With r²SCAN+rVV10, we obtain for a rearranged form of hydroxylated tetragonal SrTiO3(001), SrO-ended, with OH that bridge two Sr and lattice OH, after replacing 1.7 OH per nm² by Cl (1.21 nm² cell) (remark: from a provisional projection) an initial-state average ICOHP of the back bonds to O left unbroken, for surface Sr that gains 1 added Cl neighbours of -0.72 eV and a bond-averaged ICOHP for intact back bonds from surface Sr with 1 added Cl to neighboring O, after modification of -0.73 eV.